We ran r²SCAN+rVV10 on the reaction Si-O + HBr → Si-Br + H-O of one molecule with one Si-O bond in amorphous SiO2 with one OH group per six Si atoms (Si36O75H6 model) (transition state for one 1.63 Å Si–O bond chosen for a low TS energy, attacked Si bonded to 4 O, leaving O bonded to 2 Si with a bond angle of 136°) (remark: the glass is a bond-switching model) and found that its distance of the departing oxygen atom from the attacked silicon atom is 1.78 Å, its r(Si_attacked–Br_molecule) is 2.82 Å, its d(Br_molecule–H_transferred) is 1.81 Å and its distance d(O–H) between the leaving and transferred atoms is 1.09 Å.